{"compound": "near-interface oxygen vacancy in a-Al2O3/a-InGaZn4O7", "system": "1.4 Å into the amorphous InGaZn4O7 from interface 2, total charge +1, reaction: H in the O vacancy → the vacancy + H on a nearby anion", "method": "HSE06 + transition-state theory with a kT/h prefactor", "remark": "one path at one site in one model; not checked against measurements", "log10 of the zero-point-corrected forward rate per second (at 125 °C)": -8.3, "log10 of the zero-point-corrected forward rate per second (at 400 °C)": 0.6}
{"compound": "CCCC* on Si-terminated TaSi2(10-12)", "method": "rev-vdW-DF2", "remark": "this method missed its lab check", "formation energy (against CH4(g) and H2(g)) [eV]": 5.59}
{"compound": "a-InGaZnO (In:Ga:Zn = 3:1:1)", "system": "O atom (bonded to 3 In; 2.85 Å from the defect) at an O vacancy (charge +2; the missing O was bonded to 2 In, 1 Ga and 1 Zn; nearest metals Zn at 2.1 Å, In at 2.5 Å, In at 2.5 Å, Ga at 2.7 Å and In at 3.5 Å)", "method": "HSE06 on r2SCAN geometries", "remark": "such values missed their lab check; a learned potential made the glass; includes a lasting rearrangement of the glass", "quadrupole coupling C_Q of ¹⁷O [MHz]": 6.37}
{"compound": "gaseous Fe(PF3)3", "method": "PBE0-D3(BJ)", "dipole moment [D]": 3.15, "HOMO energy [eV]": -7.00, "computed HOMO-LUMO gap [eV]": 3.87, "zero-point energy [kJ/mol]": 83.1, "standard entropy at 298 K [J/(mol K)]": 531, "harmonic wavenumber of the strongest infrared band [cm-1]": 871}
{"compound": "AlCu3", "space_group": "Pmmn", "system": "Cu self-interstitial (Cu_i), axes labelled so that a is shorter than b", "method": "r2SCAN meta-GGA", "remark": "not checked against measurements", "migration volume (along c) [Å³]": 0.3, "Vineyard attempt frequency (along c) [THz]": 1.9, "magnitude of the saddle's imaginary frequency (along c) [THz]": 0.9}
{"compound": "alpha-quartz SiO2", "space_group": "P3221", "system": "C on O's site next to interstitial H, in its lowest form at each charge", "method": "HSE06 hybrid DFT", "remark": "not checked against measurements", "transition level above valence band (0/-1) [eV]": 5.13, "pressure coefficient of the transition level's height above the valence band (0/-1) [meV/GPa]": 22, "pressure coefficient of the transition level's depth below the conduction band (0/-1) [meV/GPa]": 83}
{"compound": "hydroxylated bixbyite In2O3(111) with 3.4×10¹⁴ cm⁻² bridging OH groups", "system": "reaction O-H* + In(NMe2)3 → O-In(NMe2)2* + HNMe2 (first ligand exchange), 1.78 nm² simulation cell", "method": "RPBE//r2SCAN+rVV10", "remark": "not checked against measurements; the path is probably at a poor site", "reaction energy (from the separated reactants to the separated products) [eV]": -0.48, "reaction energy (from the separated reactants to the adsorbed products, before desorption) [eV]": -0.77, "desorption energy of the gaseous product [eV]": 0.29}
{"compound": "CHCHCHCHC adsorbed on Ir(111)", "method": "RPBE//rev-vdW-DF2", "remark": "the same calculation in rev-vdW-DF2 missed its lab check", "formation energy (against CH4(g) and H2(g)) [eV]": 5.92}
{"compound": "gaseous In(OSiH3)", "system": "name: (siloxo)indium", "method": "binary-encounter-Bethe (BEB) theory on Hartree-Fock orbitals with an ωB97M-V threshold", "remark": "not checked against measurements", "electron-impact ionization rate coefficient (Maxwellian electrons, kT = 2 eV) [m³/s]": 2.7e-16, "electron-impact ionization rate coefficient (Maxwellian electrons, kT = 3 eV) [m³/s]": 2.2e-15, "electron-impact ionization rate coefficient (Maxwellian electrons, kT = 5 eV) [m³/s]": 1.4e-14, "electron-impact ionization rate coefficient (Maxwellian electrons, kT = 10 eV) [m³/s]": 6.8e-14}
{"compound": "Al(111) clean surface", "system": "reaction SiMe3(NMe2) → SiMe3* + NMe2* (dissociative adsorption), 1.10 nm² simulation cell", "method": "r2SCAN+rVV10", "Si-N distance at the transition state (a bond that the reaction breaks) [Å]": 2.33, "lower bound on the transition state's imaginary frequency [cm-1]": 155}
{"compound": "hexagonal close-packed rhenium", "method": "RPBE", "remark": "not checked against measurements; the lattice has imaginary phonons at 295 K in one or more functionals", "Fermi surface area summed over both spins [Å⁻²]": 50.2, "mean Fermi velocity [×10⁵ m/s]": 6.76, "density of states at the Fermi level [states/(eV atom)]": 0.776}
{"compound": "H-terminated Si(100)-(2×1), one H per dimer atom", "system": "etch step (*O)(*Si)(*SiH)SiF + HF(g) → (*O)(*SiH)SiF2 + *SiH (HF breaking the Si-Si back bond; O inserted in one of its back bonds), in-plane supercell area: 1.18 nm2", "method": "HSE06-D3(BJ)//r2SCAN+rVV10", "remark": "not checked against measurements", "adsorption energy before reaction (negative if bound) [eV]": -0.35, "reaction energy (from the separated reactants to the product) [eV]": -1.32}
{"compound": "gas-phase dissociative ionization e⁻ + P(NMe2)2 → P(NMe2) + NMe2⁺ + 2 e⁻", "method": "CCSD(T)//ωB97X-D3(BJ)", "remark": "not checked against measurements; spin-contaminated; a ground state's spin is unsure; the ion is taken intact, though it has a lower isomer", "thermochemical threshold energy at 0 K [eV]": 11.70}
{"compound": "elementary step Ni(CH3CH(CH3)NC(CH2)NCH(CH3)CH3)(ads) → Ni(ads) + CH3CH(CH3)NC(CH2)NCH(CH3)CH3(ads) on the mixed Ni/Si-terminated NiSi(111) surface", "method": "optB88-vdW//rev-vdW-DF2", "remark": "the same calculation in rev-vdW-DF2 missed its lab check", "activation barrier from the adsorbed reactant [eV]": 0.71}
{"compound": "GaAs (F-43m) with O on 3.7% of the As sites (8.1×10²⁰ cm⁻³)", "system": "periodic array of neutral dopants, at the undoped r2SCAN lattice, no spin-orbit coupling", "method": "LAK on r2SCAN geometries", "remark": "not checked against measurements", "shift of the valence band edge on doping (aligned at the host's cores) [eV]": -0.069, "spectral weight kept by the valence band edge [%]": 92, "share of the valence band edge on O [%]": 0.9}
{"compound": "beta-gallia", "system": "Zn-for-Ga substitution (Zn_Ga), charge +1, spin 1, on the Ga site with 4 O at a mean 1.84 Å, about Cs symmetry, nucleus: Zn with 4 O at 1.85 to 2.01 Å, part of the defect, 2.01 Å from the atom with the most spin", "method": "DD-PBE0 on HSE06 geometries", "remark": "the isotropic part lacks core polarization", "isotropic ⁶⁷Zn hyperfine coupling a [MHz]": -12.4, "axial ⁶⁷Zn hyperfine coupling b (A∥ = a + 2b) [MHz]": 0.62}